Simulation summary

* Sr₂CrN₃ [No. 2], hole transport: r2SCAN + spin-orbit coupling (remark: The undoped crystal's own electrons and holes change the coefficient by 10 μV/K or more up to 10¹⁸ per cm³ at 600 K and up to 10¹⁹ at 900 K, and the second set's often at heavier doping and lower temperature too. Those values, of which some even have their sign reversed, hang on the gap, and on giving electrons and holes the same relaxation time. r2SCAN usually makes a gap too narrow. HSE06 gives these bands a gap of 1.94 eV) thermopower at 900 K for a doping level of 1e+18 cm⁻³ -337 μV K⁻¹, thermopower at 900 K for a doping level of 1e+19 cm⁻³ 204 μV K⁻¹, thermopower at 900 K for a doping level of 1e+20 cm⁻³ 380 μV K⁻¹, thermopower at 900 K for a doping level of 1e+21 cm⁻³ 182 μV K⁻¹